{"compound": "individual W atom on the (100) surface of Nb", "method": "transition-state theory on RPBE with r²SCAN+rVV10's prefactor", "remark": "the same calculation in r2SCAN+rVV10 missed its lab check on barriers", "surface-diffusion hop rate per path, lowest-barrier direction, 25 °C [s⁻¹]": 1.1e-11, "surface-diffusion hop rate per path, lowest-barrier direction, 100 °C [s⁻¹]": 5.7e-07, "surface-diffusion hop rate per path, lowest-barrier direction, 250 °C [s⁻¹]": 0.14, "surface-diffusion hop rate per path, lowest-barrier direction, 400 °C [s⁻¹]": 130}